Rb4SrI6 in R-3c by DFT (r2SCAN) -> bulk modulus 11 GPa
BOYS in R-3 by DFT (r2SCAN) -> bulk modulus 60 GPa
TlV4O10 in C2/m by r²SCAN+U -> bulk modulus 65 GPa
CuAsTe in C2/m by r²SCAN+rVV10 -> bulk modulus 30 GPa
Na2WTe4O12 in C2/c by r²SCAN+rVV10 -> bulk modulus 49 GPa
G-phase Ti6Ni16Si7 by DFT (PBEsol) -> bulk modulus 215 GPa
SmPd2Si in Pnma by DFT (r2SCAN) -> bulk modulus 130 GPa
Sr2ZnSi2O7 in P-421m by DFT (r2SCAN) -> bulk modulus 98 GPa